Simulation summary

Formula  Theory  Remark  Lowest hopping diffusion barrier [eV]
isolated B adatom on Cu(111)  r2SCAN+rVV10  this method missed its lab check on barriers  0.053